Calculated properties

We ran r2SCAN+rVV10 on Hf$_{0.5}$Zr$_{0.5}$O$_2$:Lu (Pca2₁, 6.25% cation-site substitution, 1.56% of O sites vacant for charge balance) (clamped to the polar phase's (111) plane at +2% biaxial strain, in its own lowest orientation, one quasi-random Hf15Zr15Lu2O63 cell) and found that its effective number of nearest neighbors of O is 3.4 and its mean O bond length is 2.149 angstrom.

When an isolated Mn adatom at the B-type step (triangular microfacet) on Re(0001) is calculated with transition-state theory on RPBE with r2SCAN+rVV10's prefactor (remark: the same calculation in r2SCAN+rVV10 missed its lab check on barriers), the rate constant k(25 °C) per path for hops along the step's lower edge is 9.2e+08 s⁻¹, the rate constant k(100 °C) per path for hops along the step's lower edge is 4e+09 s⁻¹, the rate constant k(250 °C) per path for hops along the step's lower edge is 2.1e+10 s⁻¹ and the rate constant k(400 °C) per path for hops along the step's lower edge is 5.4e+10 s⁻¹.

We ran LAK on r2SCAN geometries on an O atom (neighbours Ga at 1.84 Å (which has 3 O), Ga at 1.84 Å (4 O), Zn at 2.04 Å (5 O); 2.45 Å from the defect) at an O vacancy with one H 2.3 Å away (charge 0; as H on metal; the missing O was bonded to 1 Ga and 2 Zn; the metals nearest to the vacant site are Ga at 1.6 Å, Zn at 2.0 Å, Zn at 2.7 Å, Ga at 3.0 Å and Ga at 3.7 Å) in a-InGaZnO$_4$ (low density, 5.53 g/cc) (remark: a learned potential made the glass; the structure isn't a minimum in HSE06; it may ionize in a larger cell; this form is never the stable one in HSE06) and found that its s contribution to the local spin moment in the PAW sphere is 0.005 electrons and its n$_p$↑ − n$_p$↓ within the atomic PAW sphere is 0.047 electrons.

We ran PBEsol ΔSCF on r2SCAN+rVV10 geometries on a surface O atom (bonded to H and Zr, and to Si of the adsorbate; donating an H bond to Cl; 0.9 Å above the adsorbate-free surface's top heavy atom) beside intact adsorbed Si2Cl6 on hydroxylated ($\bar{1}$11) surface of monoclinic ZrO$_2$ with 4.5 bridging OH groups per nm² (coverage 0.75 per nm²) (remark: its lab check passed, but had no case like this; partly dissociated, with a bond stretched by over 18%; a bond of the surface opens) and found that its BE(O 1s) relative to E$_{vac}$ of the surface prior to adsorption (single-line experimental calibration) is 536.91 eV and its O 1s relative binding energy (substrate line set to zero) is 2.08 eV.

We ran r2SCAN + T-matrix and Boltzmann transport on Se on O's site in bixbyite In2O3 (space group Ia-3) (charge +4, Se relaxed off the site, like an interstitial beside a vacancy, no free-carrier scattering, 1e20 defects/cm³, 300 K, relaxation-time approximation) (remark: this method missed its lab check on dopants that give free carriers; the defect's scattering is probably a little low) and found that its 50% accumulation frequency of the lattice thermal conductivity is 1.2 THz and its phonon MFP at 50% thermal conductivity accumulation is 130 nm.

When Ge–O scission by OH⁻(aq) in the Ge(OH)$_3$-OSiH$_3$ cluster representing the oxide of SiGe (no further explicit waters, etchant at 1 mol/L, associative path) is calculated with LC-ωPBE-D3(BJ)/SMD//B3LYP-D4 (remark: this method missed its lab check; with so few waters the separated reactants lie too high, so the etchant seems too reactive), the ΔG$_{RC}$ relative to isolated reactants (T = 25 °C) is -50.5 kJ/mol, the free energy of TS1 (Ge–O formation with H transfer) relative to the isolated reactants at 25 °C is -5.8 kJ/mol, the ΔG of the adduct intermediate with respect to the separate reactants at 25 °C is -70.5 kJ/mol, the Gibbs energy of the Ge–O cleavage transition state (TS2) at 25 °C measured from the reactants at infinite separation is -33.1 kJ/mol and the product-complex free energy at 25 °C, referenced to the free reactants is -47.1 kJ/mol.

We ran RPBE on r2SCAN geometries on an extra Li atom in amorphous Ti35Al15N50 (relaxed from the largest voids, mean over sites) (remark: the same calculation in r2SCAN missed its lab check; a learned potential made the glass; single hops understate the barrier to diffusion) and found that its lowest hopping barrier (single jump) is 1.01 eV and its E$_{sol}$ at the TS of the minimum-barrier hop (vs. bulk Li) is 0.59 eV.

When a loss peak (mostly the O-H stretch of OH bonded to Al; the higher in wavenumber of 2 such) in the infrared difference spectrum (after less before, reacting groups only, field normal to the surface, 20 cm-1 line width) of the step Al-O-H* + HfCl4 → Al-O-HfCl3* + HCl (earlier: AlMe3 monomer binds at O-H and loses Me as CH4, then H2O replaces the grafted group's Me with OH, releasing CH4 (twice)) on α-cristobalite SiO$_2$(101) surface with 4.9 single silanol groups per nm² (1.6 nm² cell) is calculated with r2SCAN+rVV10 (remark: not checked against measurements; the product may have lower forms), the IR band strength lost per cell, taken as that of one line with the same peak amplitude is 18 km/mol.

When the reaction Ni(CH2CHCH2)2* → Ni(CH2CHCH2)* + CH2CHCH2* on Ni-terminated δ-Ni2Si(100) (axes b < a < c) precovered with 6.7 CH3 per nm² (1.05 nm² cell) is calculated with harmonic transition-state theory on optB88-vdW//rev-vdW-DF2 (remark: the same calculation in rev-vdW-DF2 missed its lab check on clean surfaces' barriers; the layer rearranges into a higher form than its reference, and a lower one may exist; DFT didn't follow the whole path; may be too fast, as any rise to the separated fragments isn't counted), the lg(k$_{fwd}$/s⁻¹) at 200 °C is -6.1, the lg(k$_{fwd}$/s⁻¹) at 300 °C is -3.1, the lg(k$_{fwd}$/s⁻¹) at 400 °C is -1.0 and the decadic logarithm of the reactive sticking coefficient at 300 °C in the absence of blocking by the layer is -14.2.

We ran HISS on H-decorated Au_Si near the interface of a HfO$_2$/SiO$_2$ stack on Si$_{0.75}$Ge$_{0.25}$(001) strained to the Si lattice (3.0 Å into the Si0.75Ge0.25 from interface 1, the upper (001) face of Si0.75Ge0.25 against SiO2) (remark: one site in one model; not checked against measurements) and found that its Fermi level position above the Si$_{0.75}$Ge$_{0.25}$ VBM where the stable charge state changes between 0 and -1 is 0.66 eV.

When an O dangling bond (backed by one Hf) near the interface of amorphous HfO2 on monolayer WSe2 (1.3 Å into the amorphous HfO2 from interface 1, Fermi level at the VBM of monolayer WSe2, against H2 molecules) is calculated with HISS (remark: one site in one model; includes a wider rearrangement of the stack; not checked against measurements), the formation energy of the defect in charge state +1 relative to the same site passivated by hydrogen is 2.82 eV.

We ran RPBE//rev-vdW-DF2 on the reaction CH3N* → CH2N* + H* on Sc/Si-terminated ScSi(010) (axes c < a < b) (remark: not checked against measurements) and found that its reaction energy E$_{rxn}$, non-interacting separate adsorbates is -0.14 eV.

When a Si atom (bonded to 3 O at 1.61 to 1.64 Å and 1 Si at 2.41 Å; 1.2 Å from the defect's centre; 3.3 Å into the amorphous SiO2 from the interface) at an O vacancy (charge 0; 2.7 Å into the amorphous SiO2 from the interface) in a stack of SiO2 on Si0.5Ge0.5(001) strained to Si is calculated with HSE06 ΔSCF (remark: atoms' shifts narrowly missed their lab check; one small model of the interface; the alloy is an ordered stand-in; the frozen core made Si's shifts 12% too large in test molecules; includes this model's interface dipole), the Si 2p binding energy shift referenced to the average in the interior of defect-free Si$_{0.5}$Ge$_{0.5}$ is 3.12 eV.

When a vacuum-separated ZrO$_2$ (001) slab containing 6 cation layers and constructed from the monoclinic structure (space group P21/c) (2×1 cell, bare, doped with 1 Hf for Zr per 54 Å² cell, dopants in the outermost cation layer) is calculated with LDA on r2SCAN+rVV10 geometries (remark: the same calculation in r2SCAN+rVV10 missed its lab check), the segregation energy from the film's middle (negative if favorable) is 0.066 eV per Hf.

We ran ωB97X-D3(BJ) on the gas-phase reaction Hf(CH3O)(MeCp)2(CH3) + B(OH)(OSiH3)2 → Hf(OB(OSiH3)2)(CH3O)(MeCp)2 + CH4 (second reactant: a molecular model of boron's hydroxyl; surface modeled: silica) and found that its d(Hf-C) for the reacting bond of reactant 1 is 2.27 angstrom, its Hf-C Mayer BO (reacting bond, reactant 1) is 1.07, its Hirshfeld partial charge on the Hf atom of the first reactant is 0.56 e, its second reactant's reacting H–O bond length is 0.96 angstrom and its Mayer bond order of the second reactant's reacting hydrogen–oxygen bond is 0.91.

We ran r2SCAN+rVV10 on polar orthorhombic (Pca21) Hf$_{0.5}$Zr$_{0.5}$O$_2$ with La on 6.25% of the cation sites and Ta on 6.25% of the cation sites ((001) film at -2% biaxial strain, one quasi-random Hf14Zr14La2Ta2O64 cell, uniform polarization reversal through the tetragonal structure) (remark: this method missed its lab check; real films switch at far lower fields) and found that its forward-switching intrinsic E$_c$, from the steepest gradient of the energy–polarization path is 10.3 MV/cm and its theoretical intrinsic coercivity from the steepest slope of the polarization-reversal path, backward is 11.6 MV/cm.

We ran LDA on wurtzite GaN co-doped with Ca (16.7% of cation sites) and Ti (16.7% of cation sites) ((0001) film at +2% biaxial strain, one quasi-random Ga32Ca8Ti8N48 cell, uniform polarization reversal through the layered hexagonal structure) (remark: the same calculation in r2SCAN+rVV10 missed its lab check; real films switch at far lower fields) and found that its forward-switching intrinsic E$_c$, from the steepest gradient of the energy–polarization path is 22.1 MV/cm and its theoretical intrinsic coercivity from the steepest slope of the polarization-reversal path, backward is 21.7 MV/cm.

We ran PBE0-D3(BJ)/SMD//B3LYP-D4 on the aqueous cleavage of the Si-Si bond of SiF-Si at a corner of a ten-atom cage cut from silicon and capped with H, as on a (111) face (a cluster model of silicon) by HF with H3O⁺ (3 further explicit waters, etchant at 1 mol/L, its parts already together, associative path) (remark: this method missed its lab check; the change with temperature is unreliable) and found that its log₁₀(k$_{TST}$/s⁻¹) per bond (80 °C, [preassociated etchant] = 1 M) is -8.0.

When an F atom (in a molecule with no bond to the surface; bonded to Cl; accepting 2 H bonds from O; one of 2 alike) of intact adsorbed ClF3 on hydroxylated α-Al$_2$O$_3$(0001) slab carrying 15.3 bridging OH groups per square nanometer of surface (coverage 0.73 per nm²) is calculated with r2SCAN ΔSCF on r2SCAN+rVV10 geometries (remark: not checked against measurements), the initial-state part of the F 1s shift (relative to F bonded to Cl in gaseous ClF3, F-Cl 1.71 Å) is -1.28 eV.

We ran DD-r2SCAN on La-site Ni (Ni$_{La}$) in hexagonal lanthanum oxide (space group P$\bar{3}$m1, #164) (net spin 6 μB at charge +3 and 5 μB at charge +2) (remark: the same atoms are lower as another defect; the spin is unsure; such values missed their lab check) and found that its full width at half maximum of the emission band at 0 K for electron capture at charge +3 is 0.48 eV.

When ferroelectric Pca21-phase ZrO$_2$ with uncompensated V_O (3.12% of O sites) (clamped to the polar phase's (001) plane at +2% biaxial strain, in its own lowest orientation, Zr32O62 cell) is calculated with r²SCAN (remark: not checked against measurements), the calculated bandgap (counting any defect levels) is 1.5 eV.

When a 5-atom Sb cluster on TiN(111) terminated by a complete F layer at the positions of the next N layer (lowest form found, unreacted with the surface) is calculated with RPBE (remark: the same calculation in r2SCAN+rVV10 missed its lab check; an idealized termination), the per-atom atomisation energy of the adsorbed cluster into gas-phase atoms, leaving the clean slab is 1.97 eV and the fragmentation energy into adsorbed clusters of 3 and 2 atoms is 2.05 eV.

We ran HISS on In on Hf's site near the interface of amorphous HfO2 on amorphous InGa3Zn2O8 (1.5 Å into the amorphous HfO2 from interface 1, at a site bonded to 5 O) (remark: one site in one model; shallow levels aren't counted) and found that its stable charge state at the a-InGa$_3$Zn$_2$O$_8$ VBM is 0.00 e and its equilibrium charge state at E$_F$ = E$_C$ in a-InGa$_3$Zn$_2$O$_8$ is -1 e.

We ran HSE06 on r2SCAN+rVV10 geometries on 1L-PtS$_2$ on polar 1L-Al$_2$Te$_3$ (α-In$_2$Se$_3$ type) (2×2 on √3×√3 cells, rotated by 30°, the polar layer strained to fit, the polar layer's dipole towards PtS2, which lies on its fourfold side) (remark: not checked against measurements) and found that its calculated bandgap is 0.3 eV.